Calculated properties

Calculations on tetragonal (P42/nmc) Hf0.5Zr0.5O2 with Al on 12.5% of the cation sites and Mo on 6.25% of the cation sites (stress-free, one quasi-random Hf13Zr13Al4Mo2O64 cell) with DFT (r2SCAN) (remark: not checked against measurements; the tetragonal cell is distorted, and is tetragonal only on average) yield a mean electronic dielectric constant of 4.83.